Simulation summary

formula, case, theory, remark, result
reaction Ru(dmbd)(CO)3* → Ru(dmbd)(CO)2* + CO* on Ru(0001) precovered with 3.8 NH per nm², "1.59 nm² cell, dmbd: 2,3-dimethylbutadiene", optB88-vdW//rev-vdW-DF2, the same calculation in rev-vdW-DF2 missed its lab check on clean surfaces' barriers, energy barrier for the surface reaction from the adsorbed initial state 0.24 eV; transition-state energy referenced to the vapour-phase reactant -2.75 eV
dissociation of adsorbed MoI into adsorbed Mo and I on Mo(321), -, r2SCAN+rVV10//rev-vdW-DF2, the same calculation in rev-vdW-DF2 missed its lab check, energy barrier for the surface reaction from the adsorbed initial state 0.23 eV